Calculated properties

According to SevenNet-l3i5 (machine-learned potential), Y4S3O4 (space group Amm2) has a bulk modulus of 89 GPa.
According to PET-OMat-S (machine-learned potential), tetragonal In6AlN7 (space group I4/mmm) has a bulk modulus of 159 GPa.
At the r2SCAN meta-GGA level, tetragonal V5CrRu4 (space group P4/mmm) shows a bulk modulus of 267 GPa.
At the DFT (PBEsol) level, tetragonal Cs4KCuO2Se (space group P4/mmm) shows a bulk modulus of 22 GPa.
According to HSE06 hybrid DFT, tetragonal LuBiO4 (space group I4_1/amd) (remark: doubtful: the cell is unstable against strain in DFT) has a bulk modulus of 127 GPa.
At the MACE-MPA-0 (machine-learned potential) level, LaFeN2 (space group P3121) shows a bulk modulus of 126 GPa.
At the MACE-MPA-0 (machine-learned potential) level, tetragonal MgCdZn2Se4 (space group I-42m) shows a bulk modulus of 48 GPa.
At the PET-MAD-S 1.6 (machine-learned potential) level, hexagonal NaCuS (space group P6_3/mmc) shows a bulk modulus of 52 GPa.
According to PET-OMAD-S (machine-learned potential), tetragonal YAg2Pb2 (space group I4/mmm) has a bulk modulus of 64 GPa.
According to PET-OMat-S (machine-learned potential), orthorhombic Cd3Be2Te5 (space group Imm2) has a bulk modulus of 42 GPa.
At the rVV10 level, monoclinic C4H4N6S5 (space group P2_1/c) shows a bulk modulus of 23 GPa.
According to r2SCAN meta-GGA, Sc6Ru3Pd2 (space group Immm) has a bulk modulus of 121 GPa.